Relaxed structures from a DFT study of an adatom of Si on free-standing monolayer MoSi2N4

They can include metastable forms and reference structures, such as a clean host or a free molecule. Learned potentials proposed many of the starting structures, and made any amorphous part.

A slab (Mo36N144Si73, charge -2, net moment 2 μB), relaxed in HSE06:
253
Lattice="17.2989 0 0 -8.6494 14.9813 0 0 0 23" pbc="T T F"
N 1.448 0.829 6.44
N 15.852 0.829 6.44
N 0 3.336 6.44
N 4.326 0.832 6.46
N 7.208 0.833 6.462
N 10.091 0.833 6.462
N 12.973 0.832 6.46
N 2.883 3.329 6.462
N 5.766 3.329 6.463
N 8.65 3.329 6.462
N 11.533 3.329 6.463
N 14.416 3.329 6.463
N -1.441 5.828 6.46
N 1.442 5.828 6.46
N 4.325 5.826 6.463
N 7.208 5.826 6.461
N 10.091 5.826 6.461
N 12.974 5.826 6.463
N -2.883 8.323 6.462
N 0 8.324 6.461
N 2.884 8.323 6.461
N 5.767 8.323 6.462
N 8.65 8.323 6.461
N 11.532 8.323 6.462
N -4.325 10.82 6.462
N -1.441 10.82 6.461
N 1.442 10.82 6.461
N 4.325 10.82 6.462
N 7.208 10.82 6.463
N 10.091 10.82 6.463
N -5.765 13.316 6.46
N -2.882 13.316 6.461
N 0 13.317 6.461
N 2.883 13.316 6.461
N 5.765 13.316 6.46
N 8.65 13.317 6.463
Si 0 1.665 6.938
Si 2.881 1.663 6.977
Si 5.764 1.664 6.975
Si 8.65 1.664 6.973
Si 11.535 1.664 6.975
Si 14.419 1.663 6.977
Si -1.439 4.16 6.977
Si 1.439 4.16 6.977
Si 4.322 4.16 6.977
Si 7.207 4.161 6.973
Si 10.092 4.161 6.973
Si 12.978 4.16 6.977
Si -2.881 6.657 6.975
Si 0 6.657 6.975
Si 2.881 6.657 6.975
Si 5.765 6.658 6.973
Si 8.65 6.658 6.972
Si 11.534 6.658 6.973
Si -4.324 9.156 6.973
Si -1.441 9.155 6.972
Si 1.442 9.155 6.972
Si 4.324 9.156 6.973
Si 7.208 9.157 6.973
Si 10.091 9.157 6.973
Si -5.767 11.655 6.975
Si -2.883 11.653 6.973
Si 0 11.652 6.972
Si 2.884 11.653 6.973
Si 5.767 11.655 6.975
Si 8.65 11.656 6.977
Si -4.326 14.15 6.975
Si -1.442 14.149 6.973
Si 1.442 14.149 6.973
Si 4.326 14.15 6.975
Si -7.208 14.152 6.977
Si 7.208 14.152 6.977
N 0 1.665 8.652
N 2.881 1.66 8.7
N 5.764 1.664 8.702
N 8.65 1.664 8.701
N 11.535 1.664 8.702
N 14.418 1.66 8.7
N -1.436 4.162 8.7
N 1.436 4.162 8.7
N 4.322 4.16 8.704
N 7.207 4.161 8.701
N 10.092 4.161 8.701
N 12.977 4.16 8.704
N -2.881 6.657 8.702
N 0 6.658 8.702
N 2.882 6.657 8.702
N 5.766 6.658 8.701
N 8.65 6.658 8.7
N 11.534 6.658 8.701
N -4.324 9.156 8.701
N -1.441 9.156 8.701
N 1.441 9.156 8.701
N 4.324 9.156 8.701
N 7.208 9.156 8.701
N 10.091 9.156 8.701
N -5.767 11.654 8.702
N -2.883 11.652 8.701
N 0 11.652 8.7
N 2.883 11.652 8.701
N 5.767 11.654 8.702
N 8.65 11.655 8.704
N -4.324 14.149 8.702
N -1.441 14.149 8.701
N 1.441 14.149 8.701
N 4.325 14.149 8.702
N -7.204 14.153 8.7
N 7.205 14.154 8.7
Mo 0 0.033 9.923
Mo 2.879 0.002 9.938
Mo 5.765 0 9.934
Mo 8.65 0 9.933
Mo 11.534 0 9.933
Mo 14.42 0.002 9.938
Mo -1.413 2.48 9.924
Mo 1.413 2.481 9.923
Mo 4.318 2.495 9.937
Mo 7.206 2.496 9.933
Mo 10.093 2.496 9.933
Mo 12.981 2.495 9.937
Mo -2.878 4.989 9.937
Mo 0 4.989 9.938
Mo 2.878 4.989 9.937
Mo 5.764 4.992 9.934
Mo 8.65 4.993 9.932
Mo 11.536 4.992 9.934
Mo -4.323 7.49 9.933
Mo -1.441 7.489 9.934
Mo 1.441 7.489 9.934
Mo 4.323 7.49 9.933
Mo 7.207 7.491 9.932
Mo 10.092 7.491 9.932
Mo -5.766 9.99 9.933
Mo -2.883 9.988 9.933
Mo 0 9.987 9.933
Mo 2.883 9.988 9.933
Mo 5.766 9.99 9.933
Mo 8.65 9.991 9.934
Mo -7.21 12.491 9.937
Mo -4.326 12.486 9.934
Mo -1.442 12.485 9.933
Mo 1.442 12.484 9.933
Mo 4.326 12.486 9.933
Mo 7.21 12.491 9.937
N 0.001 1.664 11.076
N 2.865 1.659 11.174
N 5.767 1.665 11.163
N 8.65 1.664 11.163
N 11.532 1.664 11.163
N 14.434 1.659 11.174
N -1.427 4.148 11.174
N 1.427 4.148 11.174
N 4.322 4.16 11.165
N 7.208 4.161 11.163
N 10.091 4.161 11.163
N 12.977 4.16 11.165
N -2.883 6.659 11.163
N 0 6.66 11.164
N 2.883 6.659 11.163
N 5.766 6.658 11.163
N 8.65 6.658 11.163
N 11.533 6.659 11.163
N -4.324 9.155 11.163
N -1.441 9.156 11.164
N 1.442 9.156 11.164
N 4.325 9.155 11.163
N 7.208 9.156 11.163
N 10.091 9.156 11.163
N -5.766 11.652 11.163
N -2.883 11.652 11.164
N 0 11.652 11.164
N 2.883 11.652 11.164
N 5.766 11.652 11.163
N 8.65 11.656 11.165
N -4.323 14.148 11.164
N -1.441 14.149 11.164
N 1.441 14.149 11.164
N 4.323 14.148 11.164
N -7.212 14.168 11.174
N 7.212 14.168 11.174
Si 2.831 1.657 12.916
Si 5.753 1.662 12.898
Si 8.65 1.663 12.897
Si 11.546 1.662 12.897
Si 14.468 1.657 12.915
Si -1.409 4.121 12.916
Si 1.409 4.12 12.915
Si 4.309 4.152 12.901
Si 7.203 4.159 12.897
Si 10.096 4.159 12.897
Si 12.99 4.152 12.901
Si -2.874 6.648 12.898
Si 0 6.644 12.902
Si 2.874 6.648 12.898
Si 5.762 6.656 12.897
Si 8.65 6.658 12.896
Si 11.537 6.656 12.897
Si -4.324 9.156 12.897
Si -1.441 9.151 12.898
Si 1.441 9.151 12.898
Si 4.324 9.156 12.897
Si 7.208 9.161 12.897
Si 10.091 9.161 12.897
Si -5.771 11.665 12.897
Si -2.886 11.655 12.898
Si 0 11.652 12.898
Si 2.887 11.655 12.898
Si 5.771 11.665 12.897
Si 8.65 11.671 12.901
Si -7.227 14.199 12.915
Si -4.337 14.156 12.902
Si -1.445 14.151 12.898
Si 1.446 14.151 12.898
Si 4.337 14.156 12.902
Si 7.227 14.199 12.915
N 4.319 0.836 13.39
N 7.206 0.834 13.398
N 10.093 0.834 13.398
N 12.98 0.836 13.39
N 2.878 3.326 13.402
N 5.764 3.33 13.397
N 8.65 3.33 13.398
N 11.535 3.329 13.397
N 14.421 3.326 13.402
N -1.442 5.819 13.39
N 1.442 5.819 13.39
N 4.324 5.824 13.397
N 7.208 5.826 13.398
N 10.091 5.826 13.398
N 12.975 5.824 13.397
N -2.884 8.321 13.398
N 0 8.32 13.399
N 2.884 8.321 13.398
N 5.767 8.323 13.398
N 8.65 8.323 13.398
N 11.532 8.323 13.398
N -4.327 10.821 13.398
N -1.442 10.819 13.399
N 1.442 10.819 13.399
N 4.327 10.821 13.398
N 7.21 10.822 13.397
N 10.09 10.822 13.397
N -5.773 13.32 13.39
N -2.885 13.318 13.399
N 0 13.318 13.399
N 2.886 13.318 13.399
N 5.773 13.32 13.39
N 8.649 13.323 13.402
N 1.45 0.828 13.497
N 15.849 0.828 13.497
N 0 3.339 13.497
Si 0 1.666 14.222
Si 0.001 1.665 16.56

A slab (Mo36N144Si73, charge -1, net moment 1 μB), relaxed in HSE06:
253
Lattice="17.2989 0 0 -8.6494 14.9813 0 0 0 23" pbc="T T F"
N 1.446 0.824 6.87
N 4.326 0.826 6.888
N 7.208 0.827 6.891
N 10.091 0.827 6.891
N 12.973 0.826 6.888
N 15.853 0.824 6.87
N 0 3.329 6.871
N 2.883 3.323 6.891
N 5.766 3.323 6.893
N 8.649 3.323 6.892
N 11.533 3.323 6.893
N 14.416 3.323 6.891
N -1.442 5.821 6.888
N 1.442 5.821 6.888
N 4.324 5.819 6.892
N 7.208 5.819 6.891
N 10.091 5.819 6.891
N 12.975 5.819 6.892
N -2.883 8.317 6.89
N 0 8.318 6.889
N 2.883 8.317 6.89
N 5.766 8.316 6.89
N 8.649 8.316 6.89
N 11.533 8.316 6.89
N -4.324 10.813 6.889
N -1.441 10.814 6.889
N 1.441 10.814 6.889
N 4.324 10.813 6.889
N 7.208 10.813 6.889
N 10.091 10.813 6.889
N -5.765 13.31 6.886
N -2.882 13.311 6.889
N 0 13.311 6.89
N 2.882 13.311 6.889
N 5.765 13.31 6.886
N 8.649 13.31 6.888
Si 0 1.659 7.361
Si 2.881 1.657 7.396
Si 5.764 1.658 7.396
Si 8.649 1.658 7.395
Si 11.535 1.658 7.396
Si 14.418 1.657 7.396
Si -1.439 4.155 7.396
Si 1.439 4.155 7.396
Si 4.322 4.154 7.397
Si 7.207 4.155 7.395
Si 10.092 4.155 7.395
Si 12.977 4.154 7.397
Si -2.882 6.651 7.395
Si 0 6.652 7.393
Si 2.882 6.651 7.395
Si 5.765 6.651 7.394
Si 8.649 6.652 7.394
Si 11.534 6.651 7.394
Si -4.324 9.149 7.393
Si -1.441 9.149 7.393
Si 1.441 9.149 7.393
Si 4.324 9.149 7.393
Si 7.208 9.15 7.393
Si 10.091 9.15 7.393
Si -5.766 11.648 7.393
Si -2.883 11.647 7.393
Si 0 11.646 7.393
Si 2.883 11.647 7.393
Si 5.766 11.648 7.393
Si 8.649 11.648 7.393
Si -7.208 14.145 7.394
Si -4.326 14.143 7.393
Si -1.442 14.143 7.394
Si 1.442 14.143 7.394
Si 4.326 14.143 7.393
Si 7.208 14.145 7.394
N 0 1.659 9.082
N 2.88 1.653 9.124
N 5.763 1.659 9.127
N 8.649 1.658 9.126
N 11.536 1.659 9.127
N 14.419 1.653 9.124
N -1.436 4.157 9.124
N 1.436 4.157 9.124
N 4.322 4.154 9.128
N 7.207 4.154 9.127
N 10.092 4.154 9.127
N 12.977 4.154 9.128
N -2.882 6.65 9.126
N 0 6.654 9.124
N 2.882 6.65 9.126
N 5.766 6.651 9.126
N 8.649 6.651 9.125
N 11.533 6.651 9.126
N -4.324 9.149 9.124
N 4.324 9.149 9.124
N 7.208 9.149 9.124
N 10.091 9.149 9.124
N -1.441 9.15 9.124
N 1.441 9.15 9.124
N -5.767 11.647 9.123
N -2.883 11.646 9.124
N 0 11.647 9.124
N 2.883 11.646 9.124
N 5.767 11.647 9.123
N 8.649 11.647 9.124
N -7.205 14.147 9.121
N -4.324 14.143 9.124
N -1.442 14.143 9.125
N 1.442 14.143 9.125
N 4.324 14.143 9.124
N 7.205 14.147 9.121
Mo 0 0.025 10.347
Mo -1.414 2.475 10.348
Mo 1.414 2.475 10.348
Mo 4.318 2.489 10.36
Mo 7.206 2.49 10.358
Mo 10.093 2.49 10.358
Mo 12.981 2.489 10.36
Mo 0 4.987 10.356
Mo 2.88 4.984 10.36
Mo 5.764 4.986 10.358
Mo 8.649 4.987 10.357
Mo 11.535 4.986 10.358
Mo 14.419 4.984 10.36
Mo -1.442 7.485 10.356
Mo 1.441 7.485 10.356
Mo 4.324 7.484 10.356
Mo 7.208 7.484 10.356
Mo 10.091 7.484 10.356
Mo 12.975 7.484 10.356
Mo -2.883 9.982 10.355
Mo 0 9.982 10.356
Mo 2.883 9.982 10.355
Mo 5.767 9.983 10.354
Mo 8.649 9.983 10.355
Mo 11.532 9.983 10.354
Mo -4.326 12.479 10.355
Mo -1.442 12.479 10.356
Mo 1.442 12.479 10.356
Mo 4.326 12.479 10.355
Mo 7.21 12.482 10.355
Mo 10.089 12.482 10.355
Mo -5.769 14.976 10.357
Mo -2.885 14.975 10.357
Mo 0 14.975 10.357
Mo 2.885 14.975 10.357
Mo 5.769 14.976 10.357
N 0 1.661 11.518
N 2.862 1.651 11.596
N 5.765 1.658 11.588
N 8.649 1.658 11.588
N 11.534 1.658 11.588
N 14.437 1.651 11.596
N -1.423 4.143 11.594
N 1.423 4.143 11.594
N 4.321 4.154 11.59
N 7.207 4.154 11.588
N 10.092 4.154 11.588
N 12.978 4.154 11.59
N -2.884 6.654 11.587
N 0 6.655 11.586
N 2.884 6.654 11.587
N 5.766 6.652 11.587
N 8.649 6.652 11.587
N 11.533 6.652 11.587
N 7.208 9.149 11.586
N 10.091 9.149 11.586
N -4.325 9.15 11.586
N -1.442 9.151 11.587
N 1.442 9.151 11.587
N 4.325 9.15 11.586
N -5.767 11.646 11.584
N -2.884 11.646 11.587
N 0 11.647 11.587
N 2.884 11.647 11.587
N 5.767 11.646 11.584
N 8.649 11.649 11.586
N -4.325 14.142 11.586
N -1.442 14.143 11.588
N 1.442 14.143 11.588
N 4.325 14.142 11.586
N -7.213 14.157 11.589
N 7.212 14.157 11.589
Si 2.847 1.652 13.326
Si 5.757 1.656 13.32
Si 8.649 1.658 13.321
Si 11.542 1.656 13.32
Si 14.452 1.652 13.326
Si -1.444 4.157 13.314
Si 1.443 4.157 13.315
Si 4.318 4.151 13.323
Si 7.205 4.153 13.321
Si 10.094 4.153 13.321
Si 12.981 4.151 13.323
Si -2.884 6.655 13.319
Si 0 6.653 13.319
Si 2.884 6.655 13.319
Si 5.765 6.651 13.32
Si 8.649 6.651 13.32
Si 11.534 6.651 13.32
Si -4.326 9.152 13.319
Si -1.442 9.151 13.32
Si 1.442 9.151 13.32
Si 4.326 9.152 13.319
Si 7.208 9.151 13.319
Si 10.091 9.151 13.319
Si -2.886 11.649 13.32
Si 0 11.649 13.32
Si 2.886 11.649 13.32
Si -5.769 11.651 13.316
Si 5.769 11.651 13.316
Si 8.649 11.651 13.319
Si -4.333 14.147 13.321
Si -1.444 14.145 13.321
Si 1.444 14.145 13.321
Si 4.333 14.147 13.321
Si -7.22 14.16 13.315
Si 7.22 14.16 13.315
N 4.317 0.829 13.816
N 7.206 0.828 13.821
N 10.093 0.828 13.821
N 12.982 0.829 13.816
N 2.877 3.322 13.822
N 5.764 3.323 13.822
N 8.649 3.323 13.822
N 11.535 3.323 13.822
N 14.422 3.322 13.822
N -1.446 5.829 13.814
N 1.446 5.829 13.814
N 4.324 5.819 13.821
N 7.208 5.819 13.821
N 10.091 5.819 13.821
N 12.975 5.819 13.821
N -2.885 8.321 13.821
N 0 8.321 13.82
N 2.885 8.321 13.821
N 5.767 8.317 13.82
N 8.649 8.316 13.82
N 11.532 8.317 13.82
N -4.327 10.815 13.82
N -1.442 10.817 13.821
N 1.442 10.817 13.821
N 4.327 10.815 13.82
N 7.209 10.814 13.819
N 10.09 10.814 13.819
N -5.771 13.31 13.812
N -2.886 13.313 13.821
N 0 13.313 13.821
N 2.886 13.313 13.821
N 5.771 13.31 13.812
N 8.649 13.31 13.824
N 1.459 0.797 13.91
N 15.84 0.797 13.91
N 0 3.398 13.947
Si 0 1.619 14.443
Si 0.009 3.145 16.13

A slab (Mo36N144Si73, charge +2), relaxed in rev-vdW-DF2:
253
Lattice="17.4158 0 0 -8.7079 15.0825 0 0 0 23" pbc="T T F"
N 1.456 0.841 7.222
N 4.358 0.839 7.244
N 13.058 0.839 7.244
N 15.96 0.841 7.222
N 0 3.36 7.227
N 2.906 3.355 7.244
N 14.51 3.355 7.244
N -1.453 5.87 7.244
N 1.453 5.87 7.244
N -2.903 8.379 7.249
N 0 8.381 7.246
N 2.903 8.379 7.249
N -4.351 10.89 7.244
N -1.45 10.892 7.246
N 1.45 10.892 7.246
N 4.351 10.89 7.244
N 7.256 10.889 7.244
N 10.16 10.889 7.244
N -5.798 13.403 7.227
N -2.898 13.406 7.244
N 0 13.408 7.249
N 2.898 13.406 7.244
N 5.798 13.403 7.227
N 8.708 13.402 7.222
N 7.257 0.84 7.257
N 10.158 0.84 7.257
N 5.807 3.353 7.257
N 8.708 3.353 7.26
N 11.609 3.353 7.257
N 4.356 5.865 7.257
N 7.258 5.865 7.26
N 10.158 5.865 7.26
N 13.059 5.865 7.257
N 5.807 8.377 7.257
N 8.708 8.377 7.257
N 11.609 8.377 7.257
Si 0 1.681 7.693
Si 2.907 1.678 7.719
Si 5.808 1.678 7.741
Si 8.708 1.678 7.745
Si 11.608 1.678 7.741
Si 14.509 1.678 7.719
Si -1.453 4.195 7.72
Si 1.453 4.195 7.72
Si 4.357 4.191 7.741
Si 7.258 4.19 7.747
Si 10.158 4.19 7.747
Si 13.059 4.191 7.741
Si -2.904 6.705 7.736
Si 0 6.706 7.73
Si 2.904 6.705 7.736
Si 5.807 6.702 7.745
Si 8.708 6.702 7.747
Si 11.609 6.702 7.745
Si -4.354 9.215 7.736
Si -1.451 9.217 7.734
Si 1.451 9.217 7.734
Si 4.354 9.215 7.736
Si 7.257 9.214 7.741
Si 10.159 9.214 7.741
Si -5.802 11.727 7.72
Si -2.9 11.73 7.73
Si 0 11.731 7.734
Si 2.9 11.73 7.73
Si 5.802 11.727 7.72
Si 8.708 11.726 7.719
Si -7.252 14.242 7.693
Si -4.349 14.244 7.72
Si -1.449 14.245 7.736
Si 1.449 14.245 7.736
Si 4.349 14.244 7.72
Si 7.252 14.242 7.693
N 0 1.687 9.444
N -7.247 14.239 9.445
N 7.247 14.239 9.444
N 2.91 1.68 9.476
N 5.802 1.68 9.494
N 8.708 1.68 9.496
N 11.613 1.68 9.494
N 14.506 1.68 9.476
N -1.455 4.193 9.474
N 1.455 4.193 9.474
N 4.356 4.185 9.494
N 7.257 4.19 9.499
N 10.159 4.19 9.499
N 13.059 4.185 9.494
N -2.905 6.703 9.487
N 0 6.704 9.482
N 2.905 6.703 9.487
N 5.808 6.702 9.496
N 8.708 6.703 9.499
N 11.607 6.702 9.496
N -4.356 9.215 9.487
N -1.452 9.217 9.484
N 1.452 9.217 9.484
N 4.356 9.215 9.487
N 7.262 9.218 9.494
N 10.154 9.218 9.494
N -5.805 11.726 9.474
N -2.902 11.731 9.482
N 0 11.732 9.484
N 2.902 11.731 9.482
N 5.805 11.726 9.474
N 8.708 11.723 9.476
N -4.349 14.247 9.474
N -1.451 14.247 9.487
N 1.451 14.247 9.487
N 4.349 14.247 9.474
Mo 0 0 10.658
Mo 2.908 0.001 10.706
Mo 5.806 0.001 10.73
Mo 8.708 0.001 10.735
Mo 11.61 0.001 10.73
Mo 14.508 0.001 10.706
Mo -1.455 2.518 10.706
Mo 1.455 2.518 10.706
Mo 4.35 2.511 10.745
Mo 7.255 2.514 10.743
Mo 10.16 2.514 10.743
Mo 13.066 2.511 10.744
Mo -2.904 5.028 10.73
Mo 0 5.028 10.722
Mo 2.904 5.028 10.731
Mo 5.805 5.026 10.743
Mo 8.708 5.028 10.745
Mo 11.611 5.026 10.743
Mo -4.355 7.541 10.735
Mo -1.452 7.541 10.729
Mo 1.452 7.541 10.729
Mo 4.355 7.541 10.735
Mo 7.258 7.542 10.743
Mo 10.158 7.542 10.743
Mo -5.806 10.054 10.73
Mo -2.903 10.055 10.729
Mo 0 10.055 10.729
Mo 2.903 10.055 10.729
Mo 5.806 10.054 10.73
Mo 8.708 10.06 10.744
Mo -7.255 12.564 10.706
Mo -4.354 12.569 10.722
Mo -1.451 12.569 10.729
Mo 1.451 12.569 10.729
Mo 4.354 12.569 10.722
Mo 7.255 12.564 10.706
N 0 1.654 11.909
N -7.275 14.256 11.909
N 7.275 14.256 11.909
N 2.865 1.654 11.999
N 5.799 1.671 11.987
N 8.708 1.674 11.986
N 11.617 1.671 11.987
N 14.551 1.654 11.999
N -1.449 4.183 11.967
N 1.449 4.183 11.967
N 4.347 4.187 11.987
N 7.255 4.189 11.991
N 10.161 4.189 11.991
N 13.069 4.187 11.987
N -2.901 6.702 11.978
N 0 6.7 11.972
N 2.901 6.702 11.978
N 5.804 6.704 11.986
N 8.708 6.706 11.991
N 11.612 6.704 11.986
N -4.354 9.219 11.978
N -1.452 9.217 11.975
N 1.452 9.217 11.975
N 4.354 9.219 11.978
N 7.255 9.225 11.987
N 10.16 9.225 11.987
N -5.81 11.736 11.967
N -2.906 11.733 11.972
N 0 11.731 11.975
N 2.906 11.733 11.972
N 5.81 11.736 11.967
N 8.708 11.775 11.999
N -4.36 14.246 11.967
N -1.453 14.244 11.978
N 1.453 14.244 11.978
N 4.361 14.246 11.967
Si 0 1.732 13.582
Si -7.208 14.216 13.583
Si 7.208 14.217 13.583
Si 2.93 1.692 13.733
Si 5.813 1.679 13.731
Si 8.708 1.677 13.732
Si 11.603 1.679 13.731
Si 14.486 1.692 13.733
Si -1.459 4.204 13.706
Si 1.459 4.204 13.706
Si 4.36 4.195 13.731
Si 7.258 4.191 13.736
Si 10.157 4.191 13.736
Si 13.056 4.195 13.731
Si -2.904 6.707 13.723
Si 0 6.708 13.716
Si 2.904 6.707 13.723
Si 5.806 6.703 13.732
Si 8.708 6.701 13.736
Si 11.61 6.703 13.732
Si -4.352 9.214 13.723
Si -1.451 9.218 13.72
Si 1.451 9.218 13.72
Si 4.352 9.214 13.723
Si 7.255 9.209 13.731
Si 10.161 9.209 13.731
Si -5.796 11.717 13.706
Si -2.898 11.729 13.716
Si 0 11.73 13.72
Si 2.898 11.729 13.716
Si 5.796 11.717 13.706
Si 8.708 11.7 13.733
Si -4.338 14.244 13.706
Si -1.447 14.244 13.723
Si 1.447 14.244 13.723
Si 4.338 14.244 13.706
N 4.345 0.831 14.233
N 7.255 0.836 14.225
N 10.161 0.836 14.225
N 13.071 0.831 14.233
N 0 3.339 14.196
N 2.892 3.348 14.233
N 5.802 3.35 14.23
N 11.614 3.35 14.23
N 14.523 3.348 14.233
N 8.708 3.35 14.23
N -1.45 5.863 14.215
N 1.45 5.863 14.215
N 4.351 5.865 14.225
N 7.255 5.866 14.23
N 10.16 5.866 14.23
N 13.065 5.865 14.225
N -2.902 8.38 14.217
N 0 8.379 14.213
N 2.902 8.38 14.217
N 5.804 8.382 14.225
N 8.708 8.383 14.23
N 11.612 8.382 14.225
N -4.355 10.896 14.215
N -1.452 10.893 14.213
N 1.452 10.893 14.213
N 4.355 10.896 14.215
N 7.255 10.904 14.233
N 10.161 10.904 14.233
N -5.817 13.414 14.195
N -2.905 13.406 14.215
N 0 13.406 14.217
N 2.906 13.406 14.215
N 5.817 13.414 14.195
N 1.366 0.789 14.267
N 16.05 0.789 14.266
N 8.708 13.504 14.265
Si 0.002 0.003 15.778
